Simulation summary

Task: estimate the PET-OMAD-S (machine-learned potential) result for LuNi3Si2 (P6/mmm).
Answer: mean atomic volume 13.2 Å^3/atom

Q: What does DFT-PBEsol give for Zr4Pt7Ge6 (Im-3m) (at 2.5 GPa)?
A: The mean atomic volume is 16.4 Å^3/atom.

Task: estimate the DFT-r2SCAN result for NiCo6Ti5 (Immm).
Answer: mean atomic volume 12.3 Å^3/atom

Task: estimate the SevenNet-0 (machine-learned potential) result for P4SiSe8 (F-43m).
Answer: mean atomic volume 26.4 Å^3/atom

Task: estimate the DFT-PBEsol result for ordered Cd0.625Hg0.375Se0.75Te0.25 (R3m) (uniaxial strain ε = +1.5% along [1-100]).
Answer: mean atomic volume 29.9 Å^3/atom

Q: What does PET-MAD-S 1.6 (machine-learned potential) give for Sn2NiCoIn2 (R3m) (ε_biax = +0.8% in the (11-20) plane)?
A: The mean atomic volume is 19.5 Å^3/atom.

Q: What does DFT-r2SCAN give for orthorhombic VCaO3 (Pnma)?
A: The mean atomic volume is 10.6 Å^3/atom.

Task: estimate the DFT-PBEsol result for Ga5Ru2Ba (Immm).
Answer: mean atomic volume 19.1 Å^3/atom